Computed values

compound & case & theory & remark & result \\
\hline
adsorbed layer of SiH on Si-terminated Mo₃Si(110) & surface cell area 1.35 nm² & r2SCAN+rVV10//rev-vdW-DF2 & not checked against measurements & ΔEf per adsorbate at 0.7 nm^-2 vs. SiH₄(g) and H₂(g), mean -0.70 eV; ΔEf per adsorbate at 3.0 nm^-2 vs. SiH₄(g) and H₂(g), mean -0.84 eV; ΔEf per adsorbate at 5.9 nm^-2 vs. SiH₄(g) and H₂(g), mean -0.69 eV; ΔEf per adsorbate at 8.9 nm^-2 vs. SiH₄(g) and H₂(g), mean -0.50 eV; ΔEf per adsorbate at 11.8 nm^-2 vs. SiH₄(g) and H₂(g), mean -0.40 eV; ΔEf per adsorbate at 13.3 nm^-2 vs. SiH₄(g) and H₂(g), mean -0.29 eV \\
amorphous InGaZnO₄ with a low mass density of 5.53 g cm⁻³ & O atom (bonded to 5 Zn; 3.52 Å from the defect) at an O vacancy (charge 0; the missing O was bonded to 1 In, 2 Ga and 1 Zn; nearest metals Ga at 1.7 Å, Zn at 1.8 Å, In at 2.4 Å, Ga at 2.5 Å and Ga at 3.4 Å) & DFT (r2SCAN) & such values missed their lab check; a learned potential made the glass & ¹⁷O quadrupole coupling C_Q (eQV_zz/h) 2.48 MHz; quadrupolar asymmetry parameter ηQ 0.84 \\
SiHN(C(CH₃)(NCH₃))(CH₃)(ads) on Ru(101̄1) & - & rev-vdW-DF2 & some starts fell apart, so it may be short-lived & length of the Si–H bond in the adsorbed state 1.52 Å \\
MoO₂Cl₂(g) + 4 SiHCl₃(g) + 3 H₂(g) → MoSi₂(s) + 2 SiCl₃OH(g) + 8 HCl(g) & - & optB88-vdW//rev-vdW-DF2 & this method missed its lab check, putting depositions too far uphill & electronic reaction energy ΔEr 2.65 eV; reaction free energy at 200 °C with each gas at 1 bar 1.53 eV; reaction free energy at 300 °C with each gas at 1 bar 1.26 eV; reaction free energy at 400 °C with each gas at 1 bar 0.99 eV \\